Computed values

Compound	System	Functional	Remark	Infrared band strength per cell for out-of-plane polarisation [km/mol]
alpha-cristobalite SiO<sub>2</sub> (101) surface carrying 4.9 × 10¹⁴ single silanols/cm²	band of the umbrella of CH3 bonded to C (one mode per cell) at the reacting site after the step O-MoCl4* + BEt3 → O-MoEtCl3* + BEt2Cl (earlier: MoCl5 binds at O-H and loses Cl as HCl), lateral cell size 1.6 nm²	PBEsol	not checked against measurements; the product may have lower forms	11